Computed values

V_O in low-density a-InGaZnO4 (4.75 g/cm³), E_F = E_CBM, μ = ½E(O2) | HISS (remark: a learned potential made the glass; not checked against measurements) | standard deviation over samples of the lowest formation energy plus long-range migration barrier (charge +2): 0.19 eV